r2SCAN+rVV10 predicts that an isolated slab with 12 metal-atom layers built from bulk ferroelectric Pca21 ZrO$_{2}$ in the (001) orientation (without surface passivation, polar axis along [001], surfaces designated by the film's polarization as cut) (remark: not checked against measurements; the film left that phase as it relaxed, and what it became depends on the search) has a slab energy in excess of the bulk crystal divided by the total area of both surfaces of 2.040 J m-2, a total energy relative to the bulk m-phase (P21/c) of 317.9 meV per cation and a vacuum level on the side the polarization points toward minus that on the opposite side of -0.01 eV.
LDA on r2SCAN+rVV10 geometries predicts that an isolated slab with 8 metal-atom layers built from bulk ferroelectric Pca21 HfO$_{2}$ in the (011) orientation (polar c axis, +1.5% in-plane biaxial strain, unpassivated) (remark: not checked against measurements; includes the effect of the field from its faces' net charge; it may have no barrier to the lower form; only metastable) has a surface excess energy per unit area, averaged over both sides and referenced to the equally strained crystal of 1.913 J m-2 and a ΔE vs. unstrained bulk m-phase (P21/c) of 655.8 meV per cation.
r2SCAN+rVV10 gives an isolated slab with 8 metal-atom layers built from bulk ferroelectric Pca21 Hf$_{0.5}$Zr$_{0.5}$O$_{2}$ in the (011) orientation (P$_{s}$ along c, interleaved Hf and Zr atomic layers, double-sided HF adsorption, 3 per side per 37 Å² cell) (remark: not checked against measurements; includes the effect of the field from its faces' net charge) a surface excess energy per unit area relative to the parent crystal and gaseous HF at 0 K, averaged over both sides of -0.678 J m-2 and an E$_{form}$ from bulk monoclinic P21/c and free molecular HF at 0 K of -159.5 meV per cation.